crystal, space group, case, method, remark, result
cleavage of the Al(C₂H₅)–acac bond of adsorbed Al(C₂H₅)(acac) on the Al-terminated (100) surface of NiAl, -, acac: acetylacetonate, harmonic transition-state theory on RPBE//rev-vdW-DF2, the saddle has no imaginary mode on a rigid slab, "decadic logarithm of the forward rate coefficient in s⁻¹ at 200 °C 6.8; decadic logarithm of the forward rate coefficient in s⁻¹ at 300 °C 8.0; decadic logarithm of the forward rate coefficient in s⁻¹ at 400 °C 8.9; log10 of the reverse rate constant in s⁻¹ at 300 °C, per site at unit coverages 5.6"
"*N₂H₄ → *NH₂NH + *H on N(CH₃)₂*-precovered Mo(110), 4.5 N(CH₃)₂* nm⁻²", -, 1.12 nm² surface supercell, harmonic transition-state theory on rev-vdW-DF2, "this method missed its lab check on clean surfaces' barriers; the layer rearranges into a higher form than its reference, and a lower one may exist", "decadic logarithm of the forward rate coefficient in s⁻¹ at 200 °C 9.3; decadic logarithm of the forward rate coefficient in s⁻¹ at 300 °C 9.8; decadic logarithm of the forward rate coefficient in s⁻¹ at 400 °C 10.2; log10 of the reverse rate constant in s⁻¹ at 300 °C, per site at unit coverages -1.1"
amorphous InGaZnO_x (In/Ga/Zn molar ratio 2/1/3), -, "O atom (bonded to 1 Ga and 3 Zn; 3.48 Å from the defect) at interstitial H (charge -1; as a hydroxyl; nearest metals Zn at 2.5 Å, Zn at 2.5 Å, In at 2.7 Å, Ga at 2.7 Å and Zn at 3.2 Å)", LAK on r²SCAN geometries, "such values missed their lab check; a learned potential made the glass; it may ionize in a larger cell; metals trap two of the electrons, and in HSE06 such forms are almost never as stable as charge +1", ¹⁷O quadrupole coupling constant (C_Q) -1.73 MHz
GaN, -, "Pt_Ga, charge +1, spin 1, about Cs symmetry, nucleus: N with 3 Ga at 1.94 to 1.99 Å and 1 Pt at 2.03 Å, 2.03 Å from the atom with the most spin, mean of 2 alike", DD-PBE0 on HSE06 geometries, the ground state is unsure, a_iso(¹⁴N) 9.81 MHz; axial part b of the ¹⁴N hyperfine interaction (A∥ = a_iso + 2b) 4.48 MHz; C_Q(¹⁴N) 2.06 MHz; net unpaired spin inside the atomic Voronoi polyhedron 0.244 electrons
otherwise H-covered Si(111), -, "reaction Si3H8(g) → SiH(SiH3)2* + H* (dissociative adsorption) at two neighbouring top atoms (bare Si and bare Si), 1.15 nm² cell", transition-state theory on r²SCAN+rVV10, this method missed its lab check on barriers; a lower path may exist, log10 of the rate coefficient in s⁻¹ for crossing the barrier out of the adsorbed state at 800 °C 12.3; log10 of the rate coefficient in s⁻¹ for crossing the barrier out of the adsorbed state at 1000 °C 12.3
H adatom on Al/Rh-terminated RhAl(110) at an initial Cl coverage of 6.9 nm⁻², -, 1.01 nm² surface supercell, r²SCAN+rVV10//rev-vdW-DF2, the same calculation in rev-vdW-DF2 missed its lab check on clean surfaces, formation energy relative to H₂(g) -0.46 eV; adsorption energy penalty vs. the clean surface (positive = weaker binding) 0.15 eV
β-Si₃N₄(0001) surface with 6.0 OH and 6.0 NH groups per nm², -, "C atom (bonded to 3 H and C; one of 2 alike) of intact adsorbed AlMe2(OiPr), surface coverage 0.67 nm⁻²", PBEsol ΔSCF on r²SCAN+rVV10 geometries, "not checked against measurements; the surface is metastable, as it has a lower form", chemical shift of the C 1s binding energy against C with 3 H and one C as neighbours in the free AlMe2(OiPr) molecule -0.36 eV
Ge, -, "N_Ge-C_Ge associate, at the measured lattice, charge 0, C3v symmetry, local vibrational mode: the 3rd highest of 3", RPBE, the cell may be too small, harmonic frequency calculated in the 64-atom host supercell with one k-point 305 cm-1
a free-standing (101) film of 4 cation layers cut from polar orthorhombic (Pca21) Hf0.5Zr0.5O2, -, "polar axis c, Hf and Zr in alternate planes, with 1 × (OH⁻ added on the positive face and H⁺ added on the negative face) per 37 Å² cell", HSE06 on r²SCAN+rVV10 geometries, not checked against measurements; the bare film is only metastable, "energy of reaction of the pristine film with H₂O, per charge pair formed on its faces (negative if exothermic) -2.464 eV"
bixbyite In2O3, Ia-3, "Ag on In's site, on the In site with 6 O neighbours at a mean 2.19 Å, net spin 1 μB at charge +1 and 0 μB at charge 0, in a metastable form at charge +1", HSE06 + one-dimensional multiphonon theory, "other routes probably dominate; depends on where the coupling is taken; such values missed their lab check badly, and real capture can be far faster", "direct MPE electron capture cross section at room temperature (initial charge +1) 4e-20 cm²; direct MPE electron capture cross section at 150 K (initial charge +1) 1.1e-20 cm²; direct MPE electron capture cross section at 450 K (initial charge +1) 1.4e-19 cm²; direct multiphonon electron capture coefficient at room temperature for the defect in charge state +1 1e-12 cm³/s; thermal activation energy of σ_n near 300 K, electron capture at q = +1 0.07 eV"
amorphous InGaZnO_x (In/Ga/Zn molar ratio 3/2/1), -, "In atom (neighbours O at 2.05, 2.10, 2.15, 2.17, 2.18 and 2.47 Å; nearest metal Ga at 3.20 Å; 3.32 Å from the defect) at interstitial H (charge +1; as a hydroxyl; nearest metals Ga at 2.4 Å, In at 2.6 Å, Ga at 2.7 Å, Ga at 2.7 Å and In at 3.2 Å)", DFT-r2SCAN, "not checked against measurements; a learned potential made the glass; without the cell's charged background, about 0.2 eV higher per unit of positive charge; with the core hole its sign may differ", "initial-state In 1s core-level shift (CLS) from the mean In binding energy in the defect-free film -0.37 eV; In 1s BE shift (initial state only, same atom, defective minus pristine) 0.45 eV"
sapphire (Al₂O₃), -, "Y_Al-Si_Al associate, charge 0, spin 1/2, about C3 symmetry, nucleus: Al with 6 O at 1.79 to 2.00 Å, 3.76 Å from the atom with the most spin, mean of 3 alike", DD-PBE0 on HSE06 geometries, this charge is never the stable one; the isotropic part lacks core polarization, isotropic hyperfine parameter a for ²⁷Al 9.32 MHz; axial part b of the aluminum-27 hyperfine interaction (A∥ = A_iso + 2b) 0.91 MHz
"gallium zinc oxide (amorphous, 1 Ga per 1 Zn)", -, "O atom (bonded to 1 Ga and 2 Zn at 1.86 to 1.93 Å), quenched structure 4, no defects", LAK on r²SCAN geometries, such values missed their lab check; a learned potential made the glass, ¹⁷O quadrupole coupling constant (C_Q) 4.45 MHz
one Se atom on free-standing monolayer H-phase WS₂ with the closest cross-face pair of S vacancies, -, at the TS for diffusion through the layer, RPBE-D3(0) on r²SCAN+rVV10 geometries, bonds of the sheet break open, magnetic moment from the integrated net spin density 2 μB
α-cristobalite SiO2(101) with 4.9 single silanols per nm², -, "reaction O-VOCl2* + H2O → O-VCl2(OH)2* (addition across a double bond; following O-H* + VOCl3 → O-VOCl2* + HCl; the grafted V is bonded to one O of the surface), 1.63 nm² cell", r²SCAN+rVV10, -, zero-point energy correction to the activation energy from the adsorbed state -0.11 eV; ZPE(TS) − ZPE(separated reactants) 0.00 eV; zero-point energy correction to the adsorption energy before reaction 0.11 eV; change in zero-point energy from the separated reactants to the product 0.09 eV
O_i point defect near the interface of a-Al₂O₃ on a-SiO₂, -, "in amorphous Al₂O₃, 2.7 Å away from interface 1, relaxed coordination 1 × Al + 1 × Si in charge state 0 and 3 × Al in charge state -2", DFT-HSE06, one site in one model; a metastable level; includes a wider rearrangement of the stack; not converged with the cell's size; its depth differs with its charge; this method missed its lab check, -1/-2 CTL referenced to the VBM of amorphous Al₂O₃ 0.49 eV; trap level (-1/-2) below E_C of a-Al₂O₃ 4.95 eV; -1/-2 CTL referenced to the VBM of amorphous SiO₂ 1.01 eV; trap level (-1/-2) below E_C of a-SiO₂ 6.46 eV
V_O–H pair near the orthorhombic Hf₀.₅Zr₀.₅O₂(100)/amorphous SiO₂ heterointerface, -, distance from interface 1 into the amorphous SiO₂: 1.9 Å, DFT-HSE06, one site in one model; the passivant doesn't stay bonded at the defect, "spin-only total magnetic moment of the supercell, charge state +3 0.00 μB; minimum bond length at the H atom (H–O bond), charge state +3 0.976 angstrom; IAO partial charge on H (charge state +3) 0.43 e"
amorphous HfO₂ with 6.7 OH groups/nm², -, "surface Hf atom (bonded to 6 O; 1.7 Å below the adsorbate-free surface's top heavy atom; one of 3 alike) beside reacted SiH2 (turned into H3OSi (with OH from the slab, on O)), surface coverage 0.84 nm⁻²", PBEsol ΔSCF on r²SCAN+rVV10 geometries, "its lab check passed, but had no case like this; one small patch, and a learned potential made the glass; its calibration, in a metal, may not carry over; other products may be lower; less sure, as electrons probably drifted into a level that the hole pulls down; less sure for a transition metal in a compound", "Hf 4f7/2 binding energy (referenced to the vacuum level of the adsorbate-free surface, calibrated to one measured line) 19.76 eV"
Al(111) (clean surface), -, "Cl atom (bonded to W, and to Al of the surface; one of 4 alike) of intact adsorbed WCl5, surface coverage 0.91 nm⁻²", RPBE ΔSCF on r²SCAN+rVV10 geometries, "its lab check passed, but had no case like this; may be in another magnetic state", "Cl 2p3/2 binding energy (referenced to the Fermi level, calibrated to one measured line) 198.49 eV"
COH* on Rh(100), -, -, r²SCAN+rVV10//rev-vdW-DF2, the same calculation in rev-vdW-DF2 missed its lab check, "formation energy relative to CH₄(g), H₂O(g) and H₂(g) 0.79 eV"
bare AlN(101̄0) surface, -, "band of the antisymmetric C-H stretch of CH3 bonded to N (mixed with the C-H stretch of CH3 bonded to N; the 3rd highest in wavenumber of 3 such; 2 modes per cell) at the reacting site after the step Hf(NMe2)4 → Hf(NMe2)3* + NMe2*, 0.9 nm² supercell", rev-vdW-DF2, not checked against measurements; the product may have lower forms, out-of-plane IR intensity per cell 31 km/mol
zinc-blende SiGe, F4̄3m, "Hᵢ-V_Si associate, ordered-alloy cell, N↑ − N↓ equivalent to 0 μB with defect charge +1 and 1 μB with defect charge 0", DFT-HSE06, such values missed their lab check, "relaxation energy in charge state +1, from the equilibrium geometry of charge state 0 0.12 eV; S_HR in charge state +1, from the geometry of charge state 0 9.7; effective phonon energy ħΩ in charge state +1, along the +1/0 configuration coordinate 13 meV; relaxation energy in charge state 0, from the equilibrium geometry of charge state +1 0.14 eV; S_HR in charge state 0, from the geometry of charge state +1 11; effective phonon energy ħΩ in charge state 0, along the +1/0 configuration coordinate 13 meV"
amorphous InGaZnO_x (In/Ga/Zn molar ratio 1/2/1), -, "O atom (of a hydroxyl; neighbours Ga at 1.93 Å (which has 5 O), Ga at 1.94 Å (4 O); H at 0.970 Å; 0.97 Å from the defect) at interstitial H (charge +1; as a hydroxyl; nearest metals Ga at 2.5 Å, Ga at 2.5 Å, Zn at 2.9 Å, In at 3.0 Å and In at 3.9 Å), 1 eV broadening, energies calibrated against the measured ZnO peak", r²SCAN with half a core hole, not checked against measurements; a learned potential made the glass, O K-edge absorption cross section at the 1st of 2 peaks 0.93 Mb; cross section at the 2nd of 2 maxima in the O K-edge NEXAFS 1.75 Mb
MoS₂, P6₃/mmc, "2H, relaxed (pure) shear in the (101̄0)[1̄21̄0] system", rev-vdW-DF2, the same calculation in r2SCAN+rVV10 missed its lab check; in r2SCAN+rVV10 an instability sets in before the peak, "τ_ideal (true shear stress, first peak) 10.4 GPa"